Calculations on Ge3Sn in Cm with PBEsol yield a ΔH<sub>f</sub> of 0.0 eV atom⁻¹.
Calculations on NbW3S8 in Pmm2 (+2.4% uniaxial strain along [001]) with PBE+D3(BJ) yield a lattice constant a of 3.176 Å, a unit-cell parameter b of 11.95 Å, a unit cell dimension c of 5.666 Å, a D<sub>calc</sub> of 6.957 g/cm3, an average distance from each atom to its closest neighbor of 2.416 Å and a smallest first-neighbour distance of sulfur of 2.411 Å.